First-principles data

Within DFT-r2SCAN, Heusler LiNi2Ge [Fm-3m] is found to have an elastic stiffness constant C$_{44}$ of 110.5 GPa and a Hill-averaged Poisson ratio of 0.366.
the hafnium molybdenum nitride Hf$_{3}$MoN$_{4}$ [P-6m2] was studied in PET-OMAD-S (machine-learned potential), where its elastic stiffness constant C$_{44}$ equals 124.6 GPa, its Hill-averaged Poisson ratio equals 0.291, its polycrystalline longitudinal sound velocity equals 5.822 km s⁻¹, its polycrystalline transverse sound velocity equals 3.159 km s⁻¹ and its Debye temperature from elastic constants equals 472.9 K.
Within DFT-r2SCAN, TaNbMo$_{2}$ intermetallic [Fm-3m] is found to have an elastic stiffness constant C$_{44}$ of 59.00 GPa, a polarization-averaged intraband plasma energy of 8.094 eV, a directionally averaged resistivity–mean free path product of 6.775 10⁻¹⁶ Ω m², a Hill-averaged Poisson ratio of 0.348, a polycrystalline longitudinal sound velocity of 5.394 km s⁻¹ and a polycrystalline transverse sound velocity of 2.603 km s⁻¹.
TiTaW$_{2}$ intermetallic [P4/mmm] was studied in EAM (force field), where its elastic stiffness constant C$_{44}$ equals 121.2 GPa, its Hill-averaged Poisson ratio equals 0.300, its polycrystalline longitudinal sound velocity equals 4.877 km s⁻¹, its polycrystalline transverse sound velocity equals 2.606 km s⁻¹ and its Debye temperature from elastic constants equals 339.2 K.
zinc-blende tin carbide was studied in DFT-PBEsol, where its elastic stiffness constant C$_{44}$ equals 119.0 GPa, its Hill-averaged Poisson ratio equals 0.232, its empirical-model Hv equals 13.32 GPa, its polycrystalline longitudinal sound velocity equals 6.093 km s⁻¹, its polycrystalline transverse sound velocity equals 3.599 km s⁻¹ and its Debye temperature from elastic constants equals 471.8 K.
the hafnium niobium carbide HfNbC$_{2}$ [P-3m1] was studied in MACE-MPA-0 (machine-learned potential), where its elastic stiffness constant C$_{44}$ equals 95.84 GPa, its Hill-averaged Poisson ratio equals 0.301, its polycrystalline longitudinal sound velocity equals 6.300 km s⁻¹, its polycrystalline transverse sound velocity equals 3.364 km s⁻¹ and its Debye temperature from elastic constants equals 481.6 K.
half-Heusler MgPtSb [F-43m] was studied in DFT-PBEsol, where its elastic stiffness constant C$_{44}$ equals 40.60 GPa, its Hill-averaged Poisson ratio equals 0.337, its polycrystalline longitudinal sound velocity equals 4.077 km s⁻¹, its polycrystalline transverse sound velocity equals 2.024 km s⁻¹ and its Debye temperature from elastic constants equals 246.8 K.
Within MACE-MPA-0 (machine-learned potential), the tantalum molybdenum nitride TaMo$_{3}$N$_{4}$ [P-6m2] is found to have an elastic stiffness constant C$_{44}$ of 160.7 GPa, a Hill-averaged Poisson ratio of 0.300, a polycrystalline longitudinal sound velocity of 7.733 km s⁻¹, a polycrystalline transverse sound velocity of 4.137 km s⁻¹ and a Debye temperature from elastic constants of 632.5 K.
Within DFT-PBEsol, Heusler LuNi$_{2}$Sn [Fm-3m] is found to have an elastic stiffness constant C$_{44}$ of 53.97 GPa, a Hill-averaged Poisson ratio of 0.341, a polycrystalline longitudinal sound velocity of 4.267 km s⁻¹, a polycrystalline transverse sound velocity of 2.094 km s⁻¹ and a Debye temperature from elastic constants of 279.6 K.
Mo$_{2}$Al$_{3}$ intermetallic [I4/mmm] was studied in PET-OMAD-S (machine-learned potential), where its elastic stiffness constant C$_{44}$ equals 76.71 GPa and its Hill-averaged Poisson ratio equals 0.321.
Within DFT-PBE, CaF2-type Ga$_{2}$Pt (lattice fixed to that of AuGa$_{2}$) is found to have an elastic stiffness constant C$_{44}$ of 24.75 GPa, a Hill-averaged Poisson ratio of 0.343, a polycrystalline longitudinal sound velocity of 3.094 km s⁻¹, a polycrystalline transverse sound velocity of 1.512 km s⁻¹ and a Debye temperature from elastic constants of 186.9 K.
Within PET-MAD-S 1.6 (machine-learned potential), the molybdenum vanadium carbide MoVC$_{2}$ [R-3m] is found to have an elastic stiffness constant C$_{44}$ of 184.8 GPa, a Hill-averaged Poisson ratio of 0.266, a polycrystalline longitudinal sound velocity of 7.902 km s⁻¹, a polycrystalline transverse sound velocity of 4.462 km s⁻¹ and a Debye temperature from elastic constants of 693.8 K.
Within DFT-PBE, AuIn2 [Fm-3m] (at 4 GPa) is found to have an elastic stiffness constant C$_{44}$ of 23.66 GPa, a Hill-averaged Poisson ratio of 0.373, a polycrystalline longitudinal sound velocity of 3.227 km s⁻¹, a polycrystalline transverse sound velocity of 1.450 km s⁻¹ and a Debye temperature from elastic constants of 170.4 K. Measurements on AuIn2 (CaF2 type, Fm-3m) at ambient pressure find a Debye temperature of 187 K (calorimetric, extrapolated to 0 K).
Within PET-OMat-S (machine-learned potential), Li5Zr2 [R-3m] is found to have an elastic stiffness constant C$_{44}$ of 12.08 GPa, a Hill-averaged Poisson ratio of 0.298, a polycrystalline longitudinal sound velocity of 4.043 km s⁻¹, a polycrystalline transverse sound velocity of 2.167 km s⁻¹ and a Debye temperature from elastic constants of 268.5 K.
Al$_{3}$BN$_{2}$P$_{2}$ [P-4m2] (+1.6% uniaxial deformation along [001]) was studied in DFT-PBEsol, where its elastic stiffness constant C$_{44}$ equals 120.5 GPa, its E$_{strain}$ equals 1.412 meV per atom, its uniaxial tensile stress (negative in compression) equals 2.275 GPa, its Hill-averaged Poisson ratio equals 0.241, its polycrystalline longitudinal sound velocity equals 9.671 km s⁻¹ and its polycrystalline transverse sound velocity equals 5.650 km s⁻¹.
rock-salt scandium antimonide was studied in DFT-PBEsol, where its elastic stiffness constant C$_{44}$ equals 24.27 GPa, its polarization-averaged intraband plasma energy equals 3.040 eV, its directionally averaged resistivity–mean free path product equals 37.28 10⁻¹⁶ Ω m², its Hill-averaged Poisson ratio equals 0.274, its polycrystalline longitudinal sound velocity equals 4.679 km s⁻¹ and its polycrystalline transverse sound velocity equals 2.611 km s⁻¹.